Computed values

| formula | space group | system | theory | result |
|---|---|---|---|---|
| Os$_2$Pt | Cmcm | - | r2SCAN | magnetic moment 0.00 μB/atom |
| GeHf$_3$O$_8$ | I-42m | interstitial P atom (P$_{i}$) | the study of a defect (r²SCAN, against HSE06's band edges) | defect's formation energy in mid-gap, under the growth that favours it 6.31 eV; interstitial's formation energy in mid-gap, from its element 4.39 eV |